DFT results

According to r2SCAN+rVV10, Ta(110) slab, initially bare, with Cl surface coverage of 6.5 atoms per square nanometre (surface unit cell of 0.92 nm²) (remark: from a provisional projection) has an average back-bond ICOHP to Ta before surface modification (bonds that stay intact, surface Ta that receives 2 added Cl) of -2.38 eV and a mean ICOHP of remaining tantalum–tantalum back bonds after the modification at surface Ta attached to 2 added Cl of -2.15 eV.